Computed values

Task: estimate the PET-OMat-S (machine-learned potential) result for a neutral S vacancy (site 2 of 2) in Cd4S3Se (P-4m2) (32-atom cell, from the pure elements).
Answer: defect formation enthalpy ΔHf 2.69 eV

Task: estimate the vdW-DF3-opt1 result for the (001) surface of Ba2Si (Pnma) (10.0 Å film).
Answer: electron affinity (EA) 2.24 eV

Q: What does DFT (r2SCAN) give for orthorhombic SnGa2AuSr (No. 44)?
A: The unit-cell parameter a is 4.389 Å, the lattice constant b is 4.653 Å, the length of lattice vector c is 11.34 Å, the D_calc is 7.780 g/cm³, the average nearest-neighbor distance is 2.782 Å and the smallest interatomic separation is 2.518 Å.

Task: estimate the DFT (r2SCAN) result for tetragonal Zn2CuY3 (No. 123).
Answer: near-Fermi-level density of states (DOS, window half-width ≈ 0.4 eV) 0.725 states/eV per atom, GH 36.38 GPa, E_Hill 92.62 GPa, c11 108.0 GPa, c12 47.40 GPa and c13 48.91 GPa

Task: estimate the hybrid DFT (HSE06) result for the (010) surface of ZnAl3 (C2/m) (5.6 Å film) (remark: doubtful: it includes the strain energy of another functional's geometry).
Answer: surface formation energy 0.91 J/m^2

Q: What does DFT (r2SCAN) give for the neutral V_N defect (site 1 of 5) in monoclinic W5Ta3C3N5 (No. 6) (32 atoms per supercell, pure elements as reference)?
A: The defect formation enthalpy ΔHf is 1.49 eV.

Q: What does DFT (PBEsol) give for the Ce_W defect in rhombohedral W2Ba3O9 (No. 167) (1 of 4 replaced)?
A: The computed widest gap in the density of states around EF is 2.101 eV and the computed E_gap (HOMO-LUMO) is 0.228 eV.

Q: What does DFT (r2SCAN) give for monoclinic In2Ba4O (No. 11)?
A: The near-Fermi-level density of states (DOS, window half-width ≈ 0.4 eV) is 0.723 states/eV per atom.

Task: estimate the DFT (r2SCAN) result for the (100) surface of Ba4LaO5 (I4) (17.1 Å film).
Answer: near-Fermi-level density of states (DOS, window half-width ≈ 0.2 eV) 0.240 states/eV per atom

Q: What does DFT (r2SCAN) give for the (0001) surface plane of trigonal Co2Fe7 (No. 164) (21.8 Å thick)?
A: The average nearest-neighbor distance is 2.415 Å, the distance between the top and bottom atomic planes of the slab is 21.17 Å and the smallest interatomic separation is 2.351 Å.

Task: estimate the DFT (r2SCAN) result for N substituting for O (site 1 of 2) in Ba2Ir3O9 (I23) (1 in 18).
Answer: ΔE_sub 3.05 eV

Q: What does hybrid DFT (HSE06) give for the neutral V_Y defect (site 1 of 3) in monoclinic yttrium(III) selenide (No. 12) (30-site supercell)?
A: The computed widest gap in the density of states around EF is 2.089 eV and the computed E_gap (HOMO-LUMO) is 0.000 eV.